DFT results

Crystal; System; Functional; Remark; −E_form per atom of the adsorbed cluster, relative to isolated adatoms (positive = stable) [eV]; Energy to remove one atom from the cluster as an isolated adatom [eV]; E/atom above the bulk metal [eV]; Average energy per atom needed to remove all atoms of the cluster from the surface to vacuum as free atoms [eV]; Energy required to break up into separate 3- and 2-atom clusters on the surface [eV]
5-atom rhodium nucleus on clean TiN(111) (Ti-terminated); lowest form found, unreacted with the surface; GGA-PBEsol; "the same calculation in r2SCAN+rVV10 missed its lab check; includes a change of the slab's own moment; a larger cell may hold a lower, longer shape; the slab's magnetism may be an artefact"; 0.11; 0.11; -0.52; 7.19; 0.14